{"compound": "InB2N3", "space_group": "Cmc21", "method": "PBEsol", "maximum distance from In to its first-shell neighbors [Å]": 2.329}
{"compound": "IrPtSi2", "space_group": "Pmn21", "system": "ε_[010] = -1.5%, uniaxial", "method": "PBEsol", "a [Å]": 3.558, "cell length b [Å]": 5.342, "c [Å]": 6.045, "D_calc [g/cm^3]": 12.82, "mean NN distance [Å]": 2.400, "minimum first-shell distance around Pt [Å]": 2.395}
{"compound": "GaN", "experiment": "formation enthalpy -37.7 kcal/mol, or -0.817 eV/atom (standard heat of formation extracted from N2 equilibrium pressure curve, equilibrium N2 pressure)", "method": "PBEsol", "formation enthalpy [eV per atom]": -0.63}
{"compound": "Cs4HfSnCl12", "space_group": "R-3m", "method": "PET-OMat-S (machine-learned potential)", "average volume per atom [Å^3/atom]": 34.5}
{"compound": "Co4NiSi10", "space_group": "R-3m", "system": "-4.5% biaxial strain in the (10-10) plane, other dimensions held", "method": "PET-OMat-S (machine-learned potential)", "total energy per atom referenced to zero strain [meV/atom]": 73.85, "mean in-plane normal stress in the tension-positive convention [GPa]": -21.71}
{"compound": "Pb2TiSnO6", "space_group": "P4mm", "method": "WC", "harmonic mean of the directional hole effective masses [m_e]": 0.664}
{"compound": "ZrLiSiAs", "space_group": "P4/nmm", "method": "LDA", "theoretical band gap [eV]": 0.00}
{"compound": "CrAu4", "space_group": "I4/m", "system": "ε_[100] = +0.5%, uniaxial", "method": "PBEsol", "net magnetization [μ_B/atom]": 0.76}